Simulation summary

Calculations on rhombohedral LiTlO (space group R-3m) with r2SCAN+D3(BJ) yield a formation energy from the elements of -1.39 eV atom⁻¹.
Calculations on GaB3As2PSb (space group Cm) with PET-OMat-S (machine-learned potential) yield a formation energy from the elements of 0.15 eV atom⁻¹.